Compound & Theory & Remark & Result \\
\hline
cubic BaTe(100)/rhombohedral GeTe(11-20) heterointerface & r2SCAN+rVV10 with HSE06 band edges & - & ΔE_v (BaTe relative to GeTe) -0.809 eV; ΔE_c (BaTe relative to GeTe) 0.530 eV \\
tetragonal MgF2(110)/4H SiC(10-10) heterointerface & r2SCAN+rVV10 with HSE06 band edges & - & ΔE_v (MgF2 relative to SiC) -5.57 eV; ΔE_c (MgF2 relative to SiC) 0.917 eV \\
Fm-3m NaF(100) on Pm-3m Ca3PN(110) & r2SCAN+rVV10 with HSE06 band edges & - & ΔE_v (NaF relative to Ca3PN) -6.96 eV; ΔE_c (NaF relative to Ca3PN) 0.255 eV \\
rhombohedral Fe2O3(0001)/rhombohedral Al2O3(0001) heterointerface & r2SCAN+rVV10 with HSE06 band edges & - & ΔE_v (Fe2O3 relative to Al2O3) 0.866 eV; ΔE_c (Fe2O3 relative to Al2O3) -3.89 eV \\
orthorhombic CaZrO3(010)/orthorhombic KNbO3(100) heterointerface, lattice match 3 & r2SCAN+rVV10 with HSE06 band edges & - & ΔE_v (CaZrO3 relative to KNbO3) 0.334 eV; ΔE_c (CaZrO3 relative to KNbO3) 2.68 eV \\
F-43m CdS(110) on Cmcm SnSe(010), fit 2 & r2SCAN+rVV10 with HSE06 band edges & - & ΔE_v (CdS relative to SnSe) -1.57 eV; ΔE_c (CdS relative to SnSe) 0.0533 eV \\
cubic LiCl(100)/cubic BaTe(100) heterointerface & r2SCAN+rVV10 with HSE06 band edges & - & ΔE_v (LiCl relative to BaTe) -3.02 eV; ΔE_c (LiCl relative to BaTe) 2.83 eV \\
Fm-3m SrS(100) on Ibam SiSe2(010) & r2SCAN+rVV10 with HSE06 band edges & - & ΔE_v (SrS relative to SiSe2) 1.30 eV; ΔE_c (SrS relative to SiSe2) 2.06 eV \\
I-42d AgInS2(101) on F-43m GaSb(110) & r2SCAN+rVV10 with HSE06 band edges & - & ΔE_v (AgInS2 relative to GaSb) -1.19 eV; ΔE_c (AgInS2 relative to GaSb) -0.354 eV \\
cubic LiH(100)/cubic Si(100) heterointerface & r2SCAN+rVV10 with HSE06 band edges & - & ΔE_v (LiH relative to Si) -1.70 eV; ΔE_c (LiH relative to Si) 1.15 eV \\
Fm-3m CaF2(110) on Pmc21 ScAlN2(010) [wurtzite (10-10)], fit 3 & r2SCAN+rVV10 with HSE06 band edges & - & ΔE_v (CaF2 relative to ScAlN2) -5.18 eV; ΔE_c (CaF2 relative to ScAlN2) 0.106 eV \\
monoclinic LuNbO4(010)/monoclinic TaON(100) heterointerface & r2SCAN+rVV10 with HSE06 band edges & - & ΔE_v (LuNbO4 relative to TaON) -1.65 eV; ΔE_c (LuNbO4 relative to TaON) 0.471 eV \\
cubic NaF(100)/trigonal MgO2H2(0001) heterointerface, lattice match 2 & r2SCAN+rVV10 with HSE06 band edges & - & ΔE_v (NaF relative to MgO2H2) -2.09 eV; ΔE_c (NaF relative to MgO2H2) 0.202 eV \\
orthorhombic NaAlF4(010)/rhombohedral MgTiO3(01-12) heterointerface, lattice match 2 & r2SCAN+rVV10 with HSE06 band edges & - & ΔE_v (NaAlF4 relative to MgTiO3) -2.93 eV; ΔE_c (NaAlF4 relative to MgTiO3) 1.10 eV \\
hexagonal K3Bi(10-10)/tetragonal Cu2HgSiTe4(103) heterointerface & r2SCAN+rVV10 with HSE06 band edges & - & ΔE_v (K3Bi relative to Cu2HgSiTe4) 0.780 eV; ΔE_c (K3Bi relative to Cu2HgSiTe4) 0.256 eV \\
rhombohedral NaInSe2(10-11)/rhombohedral RbErS2(0001) heterointerface & r2SCAN+rVV10 with HSE06 band edges & 4f levels left out & ΔE_v (NaInSe2 relative to RbErS2) -0.784 eV; ΔE_c (NaInSe2 relative to RbErS2) -2.17 eV \\
cubic ZnTe(110)/monoclinic As2Te3(201) heterointerface & r2SCAN+rVV10 with HSE06 band edges & - & ΔE_v (ZnTe relative to As2Te3) -0.0430 eV; ΔE_c (ZnTe relative to As2Te3) 1.33 eV \\
tetragonal MgF2(101)/orthorhombic LaGaO3(110) heterointerface, lattice match 3 & r2SCAN+rVV10 with HSE06 band edges & - & ΔE_v (MgF2 relative to LaGaO3) -2.24 eV; ΔE_c (MgF2 relative to LaGaO3) 1.88 eV \\
cubic BaO(100)/orthorhombic Bi2SiO5(110) heterointerface, lattice match 2 & r2SCAN+rVV10 with HSE06 band edges & - & ΔE_v (BaO relative to Bi2SiO5) 1.30 eV; ΔE_c (BaO relative to Bi2SiO5) 0.786 eV \\
tetragonal CaWO4(112)/monoclinic LaVO4(001) heterointerface & r2SCAN+rVV10 with HSE06 band edges & - & ΔE_v (CaWO4 relative to LaVO4) 0.181 eV; ΔE_c (CaWO4 relative to LaVO4) 0.643 eV \\
Fm-3m CaS(100) on P21/c HfO2(111) & r2SCAN+rVV10 with HSE06 band edges & - & ΔE_v (CaS relative to HfO2) 1.96 eV; ΔE_c (CaS relative to HfO2) -0.311 eV \\
trigonal MgCl2(0001)/rhombohedral CsICl2(11-20) heterointerface, lattice match 3 & r2SCAN+rVV10 with HSE06 band edges & - & ΔE_v (MgCl2 relative to CsICl2) -2.52 eV; ΔE_c (MgCl2 relative to CsICl2) 1.27 eV \\
cubic NaCl(100)/cubic PtP2(110) heterointerface, lattice match 2 & r2SCAN+rVV10 with HSE06 band edges & - & ΔE_v (NaCl relative to PtP2) -2.56 eV; ΔE_c (NaCl relative to PtP2) 2.37 eV \\
cubic K2Te(111)/trigonal MgBe2N2(0001) heterointerface & r2SCAN+rVV10 with HSE06 band edges & - & ΔE_v (K2Te relative to MgBe2N2) 0.349 eV; ΔE_c (K2Te relative to MgBe2N2) -2.30 eV \\
P-3m1 La2O3(0001) on P21/m Zn3Mo2O9(001) & r2SCAN+rVV10 with HSE06 band edges & - & ΔE_v (La2O3 relative to Zn3Mo2O9) 0.319 eV; ΔE_c (La2O3 relative to Zn3Mo2O9) 1.19 eV \\
cubic SrTe(100)/cubic OsSi(100) heterointerface & r2SCAN+rVV10 with HSE06 band edges & - & ΔE_v (SrTe relative to OsSi) -0.734 eV; ΔE_c (SrTe relative to OsSi) 0.669 eV \\
hexagonal WSe2(0001)/trigonal AlPO4(0001) heterointerface & r2SCAN+rVV10 with HSE06 band edges & - & ΔE_v (WSe2 relative to AlPO4) 3.48 eV; ΔE_c (WSe2 relative to AlPO4) -2.95 eV \\
P63/mmc WS2(0001) on P-3m1 Ge2Sb2Te5(0001) & r2SCAN+rVV10 with HSE06 band edges & - & ΔE_v (WS2 relative to Ge2Sb2Te5) -0.770 eV; ΔE_c (WS2 relative to Ge2Sb2Te5) 0.401 eV \\
hexagonal CaTa4O11(11-20)/tetragonal CaCrO4(110) heterointerface & r2SCAN+rVV10 with HSE06 band edges & - & ΔE_v (CaTa4O11 relative to CaCrO4) 0.793 eV; ΔE_c (CaTa4O11 relative to CaCrO4) 2.19 eV \\
cubic GaSb(110)/cubic MgO(100) heterointerface & r2SCAN+rVV10 with HSE06 band edges & - & ΔE_v (GaSb relative to MgO) 1.84 eV; ΔE_c (GaSb relative to MgO) -4.23 eV \\
trigonal SnS2(0001)/trigonal HfSe2(0001) heterointerface & r2SCAN+rVV10 with HSE06 band edges & - & ΔE_v (SnS2 relative to HfSe2) -1.48 eV; ΔE_c (SnS2 relative to HfSe2) -0.201 eV \\
orthorhombic Ca2SiO4(010)/HfO2(210) [Pca21] heterointerface & r2SCAN+rVV10 with HSE06 band edges & - & ΔE_v (Ca2SiO4 relative to HfO2) 0.194 eV; ΔE_c (Ca2SiO4 relative to HfO2) 0.0835 eV \\